Calculated properties

hybrid DFT (HSE06) gives Pb3ZnSTe3 (R3m) a calculated band gap of 1.4 eV.

r²SCAN+D3(BJ) predicts that RbBa2TaO5 (Immm) (-0.8% biaxial strain in the (010) plane) has a lowest optical phonon at the zone centre (negative if imaginary) of 62.21 cm⁻¹, a mean electronic relative permittivity of 3.886 and a long-wavelength refractive index (mean over directions) of 1.971.

rVV10 gives W3SSe5 (P3m1) (at the lattice parameters of Zr3SSe5) a mean distance to the nearest neighbour of 2.631 Å and a mean distance from the W site to its 6 nearest neighbours of 2.639 Å.

r²SCAN+D3(BJ) gives ZrSe5 (Cmcm) (ε_[001] = -2.4%, uniaxial) a volume of 26 Å³ per atom.